Computed values

With HISS, we obtain for K on Al's site in wurtzite AlN [P63mc] (net spin 1 μB at charge -1 and 0 μB at charge -2) (remark: such barriers missed their lab check, and real ones can be far lower) a classical electron-capture energy barrier from the crossing of the configuration-coordinate curves, initial charge -1 of 2.20 eV, a Marcus barrier for electron capture in charge state -1 of 2.26 eV and a Marcus barrier for hole capture in charge state -2 of 0.74 eV. Calculations on one Ne atom on free-standing monolayer 1H-MoS2 with a vacancy of one Mo and three of its S neighbours (cut from the upper face) (in its physisorption well on the way out below) with HSE06-D3(BJ) on r²SCAN+rVV10 geometries (remark: the defect has reconstructed, with an atom moved to another site) yield a calculated Γ-point energy gap Eg in a supercell with 77 sheet atoms of 1.44 eV. Calculations on an O atom (neighbours Zn at 1.90 Å (which has 4 O), Zn at 1.91 Å (5 O), In at 2.01 Å (4 O); 1.8 Å from the defect) at an O vacancy with one H 4.0 Å away (charge -1; as H on metal; the missing O was bonded to 2 In and 2 Zn; the metals nearest to the vacant site are Ga at 1.6 Å, In at 1.6 Å, Zn at 2.1 Å, Ga at 3.2 Å and Zn at 3.4 Å) in amorphous In-Ga-Zn oxide (In:Ga:Zn = 3:1:1) with LAK ΔSCF on r²SCAN geometries (remark: not checked against measurements; a learned potential made the glass; it may ionize in a larger cell; metals trap two of the electrons, and in HSE06 such forms are almost never as stable as charge +1; without the cell's charged background, about 0.2 eV higher per unit of positive charge) yield an O 1s core-level shift (CLS) from the mean O binding energy in the pristine film of -1.41 eV. Calculations on a nearest-neighbor Mn_Ga–Nᵢ pair in wurtzite GaN (charge +1, spin 2, about Cs symmetry, nucleus: Ga with 4 N at 1.89 to 1.91 Å, 3.54 Å from the atom with the most spin) with r²SCAN on HSE06 geometries (remark: a state with opposed spins is lower; not HSE06's ground state) yield a ⁶⁹Ga quadrupole coupling constant of 34.1 MHz and a net unpaired spin inside the atomic Voronoi polyhedron of -0.006 electrons. Calculations on wurtzite GaN with 16.7% Ca and 16.7% Ti on the cation sublattice ((0001) film at +2% biaxial strain, one quasi-random Ga32Ca8Ti8N48 cell) with r²SCAN+rVV10 yield a mean Bader net atomic charge on titanium of 2.02 e. Calculations on the V_Ga-H complex near the interface of Si₃N₄ on polar Al₀.₂₅Ga₀.₇₅N faces (3.2 Å into the Al0.25Ga0.75N from interface 1, the metal face, (0001), of Al0.25Ga0.75N against Si3N4) with r2SCAN meta-GGA (remark: one site in one model; shallow levels aren't counted; the defect moves or rebonds away from this site; includes a wider rearrangement of the stack) yield a preferred charge state in the p-type limit (Fermi level at the Al₀.₂₅Ga₀.₇₅N VBM) of 4 e and a stable charge q at the Al₀.₂₅Ga₀.₇₅N conduction-band edge Fermi level position of -2 e. With RPBE on r²SCAN geometries, we obtain for Li on Zr's site in amorphous Cu50Zr50 (mean over sites) (remark: not checked against measurements; a learned potential made the glass; only 1 site gave a value; sites were chosen for an easy hop of the host's atom) a solute–vacancy binding energy for an adjacent Zr vacancy (positive = attraction) of -0.01 eV and an activation barrier for a jump into an adjacent vacant Zr site of 0.24 eV. Calculations on the reaction Rh(acac)(cod)* → Rh(CH3C(O)CHC(CH2)O)(cod)* + H* on Rh(111) precovered with 7.6 O per nm² (1.57 nm² cell, acac: acetylacetonate, cod: 1,5-cyclooctadiene) with r²SCAN+rVV10//rev-vdW-DF2 (remark: the same calculation in rev-vdW-DF2 missed its lab check on clean surfaces' barriers; the layer has a lower arrangement that the search missed; the layer rearranges into a higher form than its reference, and a lower one may exist; the search may have missed a lower arrangement of the layer; the slab's lower magnetic state isn't used) yield a change in transition-state energy from the clean surface, with both energies relative to the gas of 1.25 eV. With HISS, we obtain for V_O with added H near the a-HfO₂/a-Al₂O₃ interface (5.5 Å into the amorphous HfO2 from interface 1) (remark: one site in one model; a lower structure may be missing; the passivant doesn't stay bonded at the defect; includes a wider rearrangement of the stack; an unsure charge correction; not checked against measurements) a hydrogen binding energy (positive when bound, relative to the free atom) for EF at the top of the valence band of amorphous HfO₂ of 6.08 eV and an energy released on binding a free H atom, with the Fermi level at mid-gap of amorphous HfO₂ of 2.90 eV. With r²SCAN+rVV10, we obtain for the reaction O-H* + Si2Cl6 → O-Si(SiCl3)Cl2* + HCl (first ligand exchange; SiCl3 = trichlorosilyl) on α-Al₂O₃(0001) bearing 5.1 terminal OH and 5.1 bridging OH per nm² (hydroxylated) (1.37 nm² cell) a vibrational zero-point contribution to the energy barrier from the adsorbed state of 0.00 eV, a zero-point correction to ETS − E(separated reactants) of 0.02 eV, a zero-point energy correction to the adsorption energy before reaction of 0.02 eV and a ΔZPE (separated reactants → separated products) of -0.09 eV. Calculations on gaseous AlF3(C2H4) (name: (ethylene)trifluoroaluminium) with G0W0@ωB97X-D3(BJ)//ωB97X-D3(BJ) (remark: not checked against measurements) yield an ionisation energy of occupied level 2, counted from the highest, degenerate levels grouped of 14.3 eV, an ionisation energy of occupied level 3, counted from the highest, degenerate levels grouped of 14.7 eV, an ionisation energy of occupied level 4, counted from the highest, degenerate levels grouped of 14.8 eV, an ionisation energy of occupied level 5, counted from the highest, degenerate levels grouped of 15.1 eV, an ionisation energy of occupied level 6, counted from the highest, degenerate levels grouped of 15.1 eV and an ionisation energy of occupied level 7, counted from the highest, degenerate levels grouped of 15.5 eV. With optB88-vdW on rev-vdW-DF2 geometries, we obtain for an ordered monolayer of the phosphonic acid C7H9O3P (R-PO(OH)2 → RPO3H* + ½ H2, R = benzyl) on clean W(110) single-crystal surface (4.04 molecules per nm², 2 per cell) (remark: not checked against measurements; noisy by about 0.05 eV) a bare-substrate work function of 5.07 eV.